Computed values

## bare W(110) slab, reaction WF6 → WF5* + F* at a full inhibitor layer of bis(dimethylamino)dimethylsilane (bound by SiMe2(NMe2)2 → SiC4H12N* + C2H6N*; 1.3 per nm²), less one molecule per cell,, 1.48 nm² cell
rev-vdW-DF2//r2SCAN+rVV10 results
remark: not checked against measurements; other bonds change too
reaction energy (from the separated reactants to the adsorbed products): -3.90 eV

## Ru(0001) + (2×2)-O_hcp at θ = 1/4, reaction [C6H5N]* + Hf(NMe2)4 → NMe2* + [C6H5N]Hf(NMe2)3 (Hf(NMe2)4 = tetrakis(dimethylamido)hafnium) at a full inhibitor layer of aniline (bound by aniline → C6H6N* + ½ H2; 4.0 per nm²), less one molecule per cell,, 1.76 nm² cell
optB88-vdW//r2SCAN+rVV10 results
remark: not checked against measurements; the top may be a constrained point on the way into the layer
transition-state energy (relative to the separated reactants): 1.29 eV
activation barrier (from the adsorbed state): 2.61 eV

## a-HfO2 (6.7 OH/nm²), Si3H8 adsorbed, 1.19 nm² cell
r2SCAN+rVV10 results
remark: one patch of a glass that a learned potential made
shortest distance from the molecule's H to the surface's Hf: 2.64 Å

## a-SiO2 (4.1 OH/nm²), reaction O-H* + TiBr4 → O-TiBr3* + HBr at a full inhibitor layer of (dimethylamino)trimethylsilane (bound by SiMe3(NMe2) + H* → SiC3H9* + C2H7N; 2.8 per nm²), 1.45 nm² cell
ωB97M-V//r2SCAN+rVV10 results
remark: not checked against measurements; one patch of a glass that a learned potential made; the slab has a lower form
transition-state energy (relative to the separated reactants): 1.45 eV
activation barrier (from the adsorbed state): 2.01 eV
shift of the transition-state energy by the inhibitor (inhibited less uninhibited surface, each at its best site): 1.62 eV
reaction energy (from the separated reactants to the adsorbed products): 0.37 eV
reaction energy (from the separated reactants to the separated products): 0.65 eV

## (0001) surface of wurtzite CoO bearing 5.7 bridging OH groups per square nanometre, representing cobalt native oxide, reaction O-[C6H11]* + Hf(NMe2)4 → O-Hf(NMe2)3* + [C6H11]NMe2* (Hf(NMe2)4 = tetrakis(dimethylamido)hafnium) at a full inhibitor layer of 3-hexyne (bound by hexyne + H* → C6H11*; 2.8 per nm²), 1.40 nm² cell, gas at 10 Pa
transition-state theory on r2SCAN+rVV10 results
remark: not checked against measurements; from a constrained structure, not a true saddle; other bonds change too; the final products' energy is unknown; with estimated vibrations
log10 of the net rate per site in s⁻¹, ignoring competing reactions (150 °C): -43.7
log10 of the net rate per site in s⁻¹, ignoring competing reactions (250 °C): -36.4
log10 of the net rate per site in s⁻¹, ignoring competing reactions (350 °C): -31.4

## bare Mo(110) slab, reaction Mo(CO)6 → Mo(CO)5* + CO* at a full inhibitor layer of N,N-dimethylaniline (bound by PhNMe2 → C8H10N* + ½ H2; 2.0 per nm²), less one molecule per cell,, 1.54 nm² cell
r2SCAN+rVV10 results
remark: not checked against measurements
reaction energy (from the separated reactants to the adsorbed products): -5.80 eV

## clean (100)-oriented TiN surface, reaction Ru(EtCp)(NC4H4) → C11H12NRu* + H* (by C-H scission, on the surface's metal atoms; Ru(EtCp)(NC4H4) = (ethylcyclopentadienyl)(pyrrolyl)ruthenium) at a full inhibitor layer of acetic acid (bound by AcOH → C2H3O2* + ½ H2; 5.6 per nm²), less one molecule per cell,, 1.78 nm² cell, gas at 10 Pa
transition-state theory on r2SCAN+rVV10 results
remark: not checked against measurements; from a constrained structure, not a true saddle; other bonds change too; with estimated vibrations
log10 of the reverse rate constant in s⁻¹ (250 °C): 12.8

## bare Pt(111) slab, reaction Ru(EtCp)(NC4H4) → C11H12NRu* + H* (by C-H scission; Ru(EtCp)(NC4H4) = (ethylcyclopentadienyl)(pyrrolyl)ruthenium), 1.07 nm² cell
optB88-vdW//r2SCAN+rVV10 results
remark: r2SCAN+rVV10 missed its lab check on barriers; its electronic state is in doubt
transition-state energy (relative to the separated reactants): -1.72 eV
largest barrier from a minimum on the path itself: 1.04 eV

## bare Cu(111) slab, reaction Ru(acac)3 → Ru(acac)2* + acac* (Ru(acac)3 = tris(acetylacetonato)ruthenium), 1.48 nm² cell, gas at 10 Pa
transition-state theory on rev-vdW-DF2//r2SCAN+rVV10 results
remark: this method missed its lab check on sticking probabilities; a lower, reacted state exists; the product can fall back, so it assumes a further step that takes 1 s; the saddle may be that of another motion
log10 of the net rate per site in s⁻¹, ignoring competing reactions (150 °C): -5.7
log10 of the net rate per site in s⁻¹, ignoring competing reactions (250 °C): -7.5
log10 of the net rate per site in s⁻¹, ignoring competing reactions (350 °C): -8.6
log10 of the net rate per site in s⁻¹, ignoring competing reactions (450 °C): -9.5

## bare amorphous Al2O3, reaction [C6H5N]H* + Ru(EtCp)2 → [C6H5N]Ru(EtCp)* + EtCpH (Ru(EtCp)2 = bis(ethylcyclopentadienyl)ruthenium) at a full inhibitor layer of aniline (bound by aniline → C6H6N* + H*; 2.7 per nm²), 1.11 nm² cell, gas at 10 Pa
transition-state theory on r2SCAN+rVV10 results
remark: not checked against measurements; an unconfirmed saddle; one patch of a glass that a learned potential made; with estimated vibrations
Arrhenius activation energy of the reaction from the adsorbed state (250 °C): 3.86 eV
log10 of the prefactor of the reaction from the adsorbed state in s⁻¹ (250 °C): 13.7
log10 of the rate constant of the reaction from the adsorbed state in s⁻¹ (250 °C): -23.5
log10 of the reverse rate constant in s⁻¹ (250 °C): -0.5
log10 of the reaction probability per collision (250 °C): -30.2

## hydroxylated (0001) surface of hexagonal La2O3 with 10.0 OH groups per nm², reaction O-H* + HfCl4 → O-HfCl3* + HCl at a full inhibitor layer of butanethiol (bound by BuSH + OH* → C4H9S* + H2O; 5.8 per nm²), less one molecule per cell,, 1.20 nm² cell, gas at 10 Pa
transition-state theory on optB88-vdW//r2SCAN+rVV10 results
remark: not checked against measurements; from a constrained structure, not a true saddle; the separated products may be too high; the slab has a lower form; the surface has many forms, and lower ones may exist; the true top may be higher; with estimated vibrations
log10 of the net rate per site in s⁻¹, ignoring competing reactions (150 °C): -0.7
log10 of the net rate per site in s⁻¹, ignoring competing reactions (250 °C): -0.6
log10 of the net rate per site in s⁻¹, ignoring competing reactions (350 °C): -0.6

## bare cubic TaN(100), distorted, MoCl5 adsorbed on a full inhibitor layer of butylphosphonic acid (bound by BuPO3H2 → PC4H10O3* + ½ H2; 5.2 per nm²), 1.54 nm² cell
r2SCAN+rVV10 results
remark: not checked against measurements; its electronic state is in doubt; the adsorbed precursor is ionized, so this holds only at about one per cell; the ideal slab's distortion is peculiar to this cell
molecular adsorption energy (negative if bound): -2.20 eV

## amorphous Si3N4 with 4.3 NH2 and 4.3 NH per nm², reaction [C9H21NO3Si]H* + Hf(NMe2)4 → [C9H21NO3Si]Hf(NMe2)3* + HNMe2 (Hf(NMe2)4 = tetrakis(dimethylamido)hafnium) at a full inhibitor layer of (3-aminopropyl)triethoxysilane (bound by APTES → SiC9H22NO3* + H*; 1.7 per nm²), 1.16 nm² cell
r2SCAN+rVV10 results
remark: not checked against measurements; its edge-sharing tetrahedra may be unusually reactive; one patch of a glass that a learned potential made; the reference layer relaxed to a lower form; the slab has a lower form
reaction energy (from the separated reactants to the adsorbed products): -0.61 eV

## AlN(0001), with NH2 on three in four of the top Al atoms and NH3 on the rest, carrying the product of N-H* + MoO2(acac)2 → N-MoO(OH)(acac)2*, reaction MoO(OH)(acac)2* + H2 → MoHO(OH)(acac)* + Hacac, 1.00 nm² cell
rev-vdW-DF2//r2SCAN+rVV10 results
remark: not checked against measurements; an unconfirmed saddle; the polar slab has an unscreened field; the precursor's own reaction is doubtful; the saddle covers only part of the step
transition-state energy (relative to the separated reactants): 0.81 eV

## Si0.5Ge0.5(100) with Si–Ge dimers each carrying OH on the Si and H on the Ge, the OH alternating sides along the row, reaction O-H* + HfCl4 → O-HfCl3* + HCl, 1.22 nm² cell, gas at 10 Pa
transition-state theory on ωB97M-V//r2SCAN+rVV10 results
remark: r2SCAN+rVV10 missed its lab check on sticking probabilities; one random arrangement of the alloy
log10 of the net rate per site in s⁻¹, ignoring competing reactions (150 °C): 3.4
log10 of the net rate per site in s⁻¹, ignoring competing reactions (250 °C): 3.8
log10 of the net rate per site in s⁻¹, ignoring competing reactions (350 °C): 3.4
log10 of the net rate per site in s⁻¹, ignoring competing reactions (450 °C): 3.0